DFT results

ωB97M-V/SMD//B3LYP-D4 with 12 explicit outer waters run on reaction of [Sn(OH)6]²⁻ with Cl⁻ and H⁺ in water to give [SnCl(OH)5]²⁻ and H2O (remark: not checked against measurements, and ωB97M-V/SMD's mean absolute error on binding constants is 1.8 log units) finished: log10 equilibrium constant (25 °C) = 6.0, standard Gibbs free energy change for the reaction at 25 °C = -34.5 kJ/mol
ωB97M-V/SMD//B3LYP-D4 with no outer waters run on reaction [SiF2(OH)2] + HF ⇌ [SiF3(OH)(H2O)] in aqueous solution (remark: not checked against measurements, and ωB97M-V/SMD's mean absolute error on binding constants is 8.1 log units) finished: log10 equilibrium constant (25 °C) = 1.3, standard Gibbs free energy change for the reaction at 25 °C = -7.2 kJ/mol
r2SCAN-D4/SMD//B3LYP-D4 with 12 explicit outer waters run on reaction of [SnCl(OH)3(H2O)2] with H⁺ and Cl⁻ in water to give [SnCl2(OH)2(H2O)2] and H2O (remark: not checked against measurements, and ωB97M-V/SMD's mean absolute error on binding constants is 1.8 log units) finished: log10 equilibrium constant (25 °C) = -2.2
ωB97M-V/C-PCM//B3LYP-D4 with no outer waters run on conversion of [Hf(OH)2(H2O)6]²⁺ to [HfF(OH)(H2O)5]²⁺ in water with uptake of one HF and loss of 2 H2O (remark: not checked against measurements, and ωB97M-V/SMD's mean absolute error on binding constants is 8.1 log units) finished: log10 equilibrium constant (25 °C) = 9.9
LC-ωPBE-D3(BJ)/SMD//B3LYP-D4 with no outer waters run on aqueous-phase conversion of [AsO2(OH)2]⁻ to [As(C4H3O6)(OH)3]⁻ by C4H6O6 with release of H2O, ligand, in any protonation state: L-tartrate (remark: not checked against measurements, and ωB97M-V/SMD's mean absolute error on binding constants is 8.1 log units) finished: log10 equilibrium constant (25 °C) = 4.6
ωB97M-V/SMD//B3LYP-D4 with no outer waters run on reaction [ReO2(O2)(OH)(H2O)] + H2O2 ⇌ [ReO3(HO2)(H2O2)(H2O)] in aqueous solution, ligand, in any protonation state: peroxide (remark: not checked against measurements, and ωB97M-V/SMD's mean absolute error on binding constants is 8.1 log units) finished: log10 equilibrium constant (25 °C) = -3.7, standard Gibbs free energy change for the reaction at 25 °C = 21.4 kJ/mol
r2SCAN-D4/SMD//B3LYP-D4 with 12 explicit outer waters run on complex formation in water (H2O2 + [WO(O2)2(OH)2]²⁻ → [WO(O2)3]²⁻ + 2 H2O), ligand, in any protonation state: peroxide (remark: not checked against measurements, and ωB97M-V/SMD's mean absolute error on binding constants is 1.8 log units) finished: log10 equilibrium constant (25 °C) = 4.9
ωB97M-V/C-PCM//B3LYP-D4 with no outer waters run on ligand substitution in aqueous medium ([Ti(OH)4(H2O)2] + C5H9NO2 ⇄ [Ti(C5H8NO2)(OH)3(H2O)] + 2 H2O), ligand, in any protonation state: L-prolinate (remark: not checked against measurements, and ωB97M-V/SMD's mean absolute error on binding constants is 8.1 log units) finished: log10 equilibrium constant (25 °C) = 8.9
r2SCAN-D4/SMD//B3LYP-D4 with 12 explicit outer waters run on aqueous-phase ligand substitution step [TiO(OH)4]²⁻ + HF ⇄ [TiOF(OH)3]²⁻ + H2O (remark: not checked against measurements, and ωB97M-V/SMD's mean absolute error on binding constants is 1.8 log units) finished: log10 equilibrium constant (25 °C) = 7.5
LC-ωPBE-D3(BJ)/SMD//B3LYP-D4 with no outer waters run on the aqueous equilibrium [Zr(OH)4(H2O)2] + C10H16N2O8 ⇌ [Zr(C10H12N2O8)(H2O)2] + 4 H2O, ligand, in any protonation state: ethylenediaminetetraacetate (remark: not checked against measurements, and ωB97M-V/SMD's mean absolute error on binding constants is 8.1 log units) finished: log10 equilibrium constant (25 °C) = 37.7
ωB97M-V/SMD//B3LYP-D4 with 12 explicit outer waters plus a DLPNO-CCSD(T) correction found without them run on aqueous speciation reaction [MoO2F2(H2O)2] + HF = [MoOF3(OH)(H2O)] + H2O (remark: not checked against measurements, and ωB97M-V/SMD's mean absolute error on binding constants is 1.8 log units; a species often fell apart among outer waters) finished: log10 equilibrium constant (25 °C) = -13.5
PBE0-D3(BJ)/SMD//B3LYP-D4 with 12 explicit outer waters run on aqueous equilibrium [TaO(OH)3(H2O)2] + H3P2O7⁻ + H⁺ ⇌ [Ta(H2P2O7)(OH)3(H2O)] + 2 H2O, ligand, in any protonation state: pyrophosphate (remark: not checked against measurements, and ωB97M-V/SMD's mean absolute error on binding constants is 1.8 log units; a species often fell apart among outer waters) finished: log10 equilibrium constant (25 °C) = 5.6